Calculated properties

Sb₂Ga₂STe₃Se₂ (Cm, #8) by rev-vdW-DF2 (remark: doubtful: the cell and its end members may not have kept one structure) -> energy of mixing from Sb2Ga2SSe5 and Sb2Ga2STe5 in the Cm structure 17.80 meV/atom